{"formula": "sinoite (disilicon dinitride oxide)", "case": "Sb_{Si} defect", "xc": "hybrid DFT (HSE06)", "remark": "a further charge may be stable; this method missed its lab check", "most positive thermodynamically stable charge state [e]": 1}
{"formula": "indium arsenide", "case": "Be_{In} defect", "xc": "r2SCAN+rVV10 with HSE06 band edges", "remark": "this method missed its lab check", "most positive thermodynamically stable charge state [e]": 0.00, "lowest charge state that is stable [e]": -1}